Calculated properties

Task: estimate the r2SCAN+rVV10 result for MoCl5 adsorbate on a bare hexagonal La2O3(0001) slab (coverage 0.83 per nm², intact).
Answer: shortest bond from adsorbate Cl to surface La 3.09 Å, shortest bond from adsorbate Mo to surface O 1.79 Å and largest change in Mo-Cl bond length on adsorption 0.264 Å